When T-YNbO4(101) surface (YO termination above O, O, Nb, O, O, Nb, O, O, YO and O) is calculated with r2SCAN, the isotropic surface stress f (tensile positive) is 1.8 N/m. When Y2MgSi2(201) surface in #127 (Si termination above Y) is calculated with r2SCAN, the isotropic surface stress f (tensile positive) is 1.0 N/m. We ran r²SCAN+rVV10 on La4IrSe2S(001) surface in #10 (a half layer of Se termination above La) and found that its isotropic surface stress f (tensile positive) is -0.3 N/m. When the (130) surface of Rb2SnAs2 in Ibam (ending in Rb over half a plane of As and As) is calculated with r²SCAN+rVV10, the isotropic surface stress f (tensile positive) is 0.2 N/m. When Ag2Mg2SeO6(13-1) surface in #12 (O termination above 2 O) is calculated with r2SCAN, the isotropic surface stress f (tensile positive) is 0.5 N/m. We ran r²SCAN+rVV10 on Ba2ZnAsN(001) surface in #11 (Ba termination above As) and found that its isotropic surface stress f (tensile positive) is 0.5 N/m. When YbHgPb(11-20) surface in #194 (YbHgPb termination above YbHgPb) is calculated with r2SCAN, the isotropic surface stress f (tensile positive) is 1.9 N/m. When the (010) surface of Ca2NiSn2 in C2/m (ending in Ca2NiSn2 over Ca2NiSn2) is calculated with r2SCAN, the isotropic surface stress f (tensile positive) is 0.6 N/m. When YFe2B2(101) surface in #139 (a half layer of Y termination above Fe) is calculated with r2SCAN, the isotropic surface stress f (tensile positive) is 0.0 N/m. When Cr2C(111) surface in #60 (Cr termination above Cr and Cr) is calculated with r2SCAN, the isotropic surface stress f (tensile positive) is 1.7 N/m. When the (221) surface of Ni5Al3 in Cmmm (ending in NiAl over Ni3Al) is calculated with r2SCAN, the isotropic surface stress f (tensile positive) is 3.1 N/m. When the (011) surface of La3Cu2Sn2 in Immm (ending in half a plane of La over Sn) is calculated with r2SCAN, the isotropic surface stress f (tensile positive) is 0.5 N/m. When α-TeO2(100) surface in #92 (Te termination above O) is calculated with r2SCAN, the isotropic surface stress f (tensile positive) is 0.4 N/m. When Fe3Al2Si4(001) surface in #63 (a half layer of FeSi2 termination above Fe) is calculated with r2SCAN, the isotropic surface stress f (tensile positive) is 1.4 N/m. When BaMg2P2(0001) surface in #164 (Mg termination above P) is calculated with r²SCAN+rVV10, the isotropic surface stress f (tensile positive) is 1.0 N/m. We ran r2SCAN on the (20-1) surface of Rb2PaF7 in C2/c (ending in half a plane of F over half a plane of F and F) and found that its isotropic surface stress f (tensile positive) is 0.1 N/m.